{"formula": "zinc-blende Ge₀.₅Si₀.₅", "sg": "F-43m, No. 216", "case": "Sr replacing Ge", "xc": "DFT-HSE06", "distance from the Sr atom to its nearest neighbour, Si (charge 0) [Å]": 2.80, "displacement of the Sr atom from the lattice site (charge 0) [Å]": 1.28, "distance from the Sr atom to its nearest neighbour, Si (charge -1) [Å]": 2.81, "displacement of the Sr atom from the lattice site (charge -1) [Å]": 1.24, "distance from the Sr atom to its nearest neighbour, Si (charge -2) [Å]": 2.79, "displacement of the Sr atom from the lattice site (charge -2) [Å]": 1.21}
{"formula": "Si", "case": "substitutional Sr", "xc": "DFT-r2SCAN", "distance from the Sr atom to its nearest neighbour, Si (charge +2) [Å]": 2.81, "displacement of the Sr atom from the lattice site (charge +2) [Å]": 1.18, "distance from the Sr atom to its nearest neighbour, Si (charge +1) [Å]": 2.81, "displacement of the Sr atom from the lattice site (charge +1) [Å]": 1.19, "distance from the Sr atom to its nearest neighbour, Si (charge 0) [Å]": 2.83, "displacement of the Sr atom from the lattice site (charge 0) [Å]": 1.20}